Simulation summary

Q: What does ωB97M-V//r2SCAN+rVV10 give for N2 at the mono-H-terminated Si(110) surface, one H per topmost Si (coverage 0.80 × 10¹⁴ cm⁻², molecular state) (remark: not checked against measurements)?
A: The ΔE_ads (negative means binding) is -0.09 eV.

Task: estimate the harmonic transition-state theory on RPBE//rev-vdW-DF2 result for the reaction AlH(CH3)2Br* → Al(CH3)2Br* + H* on Al-terminated Al3Ti(110).
Answer: decadic logarithm of the forward rate coefficient in s⁻¹ at 200 °C 12.3, decadic logarithm of the forward rate coefficient in s⁻¹ at 300 °C 12.4 and decadic logarithm of the forward rate coefficient in s⁻¹ at 400 °C 12.5

Task: estimate the collision-limit rate theory on PW6B95-D3(BJ)//ωB97X-D3(BJ) result for the oxidative addition reaction RhH(CO)3 + SiH4 → RhH2(SiH3)(CO)3 in the gas phase (remark: the same calculation in ωB97M-V missed its lab check on rates; no saddle was found, and the real rate may be far lower; may be far slower at low pressure).
Answer: log10 of an upper bound on the high-pressure-limit rate coefficient in cm³ molecule⁻¹ s⁻¹ at 100 °C -9.4, log10 of an upper bound on the high-pressure-limit rate coefficient in cm³ molecule⁻¹ s⁻¹ at 200 °C -9.6, log10 of an upper bound on the high-pressure-limit rate coefficient in cm³ molecule⁻¹ s⁻¹ at 300 °C -10.0 and log10 of an upper bound on the high-pressure-limit rate coefficient in cm³ molecule⁻¹ s⁻¹ at 400 °C -10.4

Q: What does PBE0-D3(BJ) give for gaseous [Mg(NEt2)2]2?
A: The minimum Mg-N distance from the central atom to a ligand is 1.923 Å, the longest Mg–N distance from central atom to ligand is 2.105 Å, the partial charge on the central Mg from IAO population analysis is 1.54 e, the net atomic charge of the central magnesium atom by Bader partitioning is 1.69 e and the internuclear distance between the central atoms is 2.865 Å.